| Crystal | Space group | Case | Functional | Result |
|---|---|---|---|---|
| Cs₃BS₃ | R3̄c | (011̄2) surface plane | r²SCAN | semilocal IP 3.80 eV; semilocal electron affinity χ = E_vac − EC 1.17 eV |
| CuSbAs₂ | I4̄2d | (101) surface plane | r²SCAN+rVV10 | surface formation energy 0.61 J/m2 |